DFT results

| Crystal | Symmetry | Case | Method | Remark | γ_surf [J m-2] |
|---|---|---|---|---|---|
| Bi2TiO5 | Cm | (210) surface | r²SCAN | - | 0.76 |
| Hg8AlSbSi2Te16 | P-4, #81 | (100) slab | r2SCAN+rVV10 | perhaps lowered by a distortion | 0.36 |
| ZrV17B36 | P6/mmm, #191 | (10-12) slab | PBEsol | - | 3.27 |
| SmNi4Si | Cmmm, #65 | (131) slab, spin polarisation off | r²SCAN | - | 1.89 |
| CsAgCdS2 | Cccm | (010) surface | r2SCAN+rVV10 | - | 0.34 |
| rhombohedral Ba2BiTaO6 | - | (11-20) slab | r²SCAN | may be polar | 1.19 |
| ErY2CuO6 | C2/m | (111) surface | r²SCAN | - | 0.92 |
| WC-type MoC | - | (30-31) slab | r²SCAN | - | 3.48 |
| SrAl2Te4 | I422, #97 | (100) slab | r²SCAN | - | 0.19 |
| MgCd2Se2S | Cmc21 | (010) surface | r2SCAN+rVV10 | - | 0.53 |
| Cu2Te3 | C2/m, #12 | (001) slab | r2SCAN+rVV10 | - | 0.34 |
| FeCoP2 | P2_1/m, #11 | (001) slab, spin polarisation off | r²SCAN | - | 1.88 |
| HfZr2Ge | P42/n | (120) surface | r²SCAN | - | 1.81 |
| V6TcRh | I4/mmm, #139 | (213) slab | r²SCAN | - | 3.28 |
| BaTi6O12 | I4/m, #87 | (110) slab | r2SCAN+U | - | 0.80 |
| Ba4ThHf3O12 | P4/mnc | (210) surface | r²SCAN | - | 1.25 |